Task: estimate the r2SCAN+U result for the (101) surface of CuV2O6 (space group P-1).
Answer: IP 7.40 eV

Task: estimate the PBEsol result for face-centered cubic lanthanum.
Answer: ω_log 6.5 meV, defect-free London length λ_L 62 nm, intrinsic coherence length ξ_0 9 nm, spread of SC gap Δ(k) over the FS 11 % and λ_ep⟨(ħω)²⟩ 122 meV²

In experiments on TeO2 (P41212), the Young's modulus is 45 GPa. In experiments on TeO2 (paratellurite, P41212), the shear modulus is 19 GPa (298 K, isotropic average).
Q: What does r2SCAN give for gamma-TeO2 (space group P212121)?
A: The shear modulus G is 29 GPa and the elastic modulus (E) is 65 GPa.

Task: estimate the AMSET without the carriers' screening of phonons (r2SCAN's bands fitted to HSE06's, with spin-orbit coupling) result for silicon disulfide (space group P2₁/c, #14).
Answer: hole mobility at p = 10¹⁹ cm⁻³ and 600 K (AMSET) 2 cm² V⁻¹ s⁻¹

Task: estimate the r2SCAN result for SrNa₂Cl₄ (space group Cmcm, #63).
Answer: volume 24.9 A^3/atom

As measured, Ta5Si3 (I4/mcm) has a resistivity of 108 μΩ cm.
Q: What does the Boltzmann equation for a metal (on r2SCAN's electron-phonon coupling, with PBEsol's spin-orbit correction) give for α-pentatantalum trisilicide?
A: The 300 K mean free path of conduction electrons is 6.0 nm, the intrinsic (phonon-limited) resistivity ρ at 300 K is 32.25 micro-ohm cm, the ρ(300 K) for 8 nm × 8 nm wire (r2SCAN, SOC-corrected where applicable) is 53.5 micro-ohm cm, the r2SCAN Drude scattering time τ of electrons at 300 K, including any SOC correction is 11.6 fs, the ratio of worst-direction to best-direction resistivity in r2SCAN, after any SOC correction is 1.06 and the phonon-limited resistivity at 300 K along the most conductive direction (r2SCAN, with any spin-orbit correction) is 31.66 micro-ohm cm.

Task: estimate the r2SCAN+DMFT at 600 K with a fixed double counting result for NbTiB₂ (space group Amm2, #38) (double counting: fixed, kelvin: 600).
Answer: magnetic-ion contribution to the states at the poorer edge of the DMFT gap (0 if there is no gap or a wide band sets it) 0.00 %

Task: estimate the r2SCAN result for CdCuPd₂ (space group I4/mmm, #139).
Answer: volume 15.1 A^3/atom

Task: estimate the r2SCAN+rVV10 result for Ga₃ZnGd (space group Pm3̄m, #221).
Answer: crystal density 7.75 g/cm^3, formation energy ΔE_cp relative to the most competing phases 127 meV atom⁻¹, crystal binding energy relative to isolated atoms 3.39 eV/atom and DOS at the Fermi level 0.35 per eV per atom

Q: What does r2SCAN+rVV10 give for InAu₂Mg₇ (space group P4/mmm, #123)?
A: The theoretical electronic band gap is 0.00 eV.

Q: What does rev-vdW-DF2 give for cristobalite-type BPO4 (space group I-4)?
A: The ΔH_f is -2.38 eV/atom.

Q: What does r2SCAN+rVV10 give for Mg₃SeS₂ (space group P3̄m1, #164)?
A: The theoretical Kane energy parameter of the lowest vertical band-to-band transition is 0.40 eV.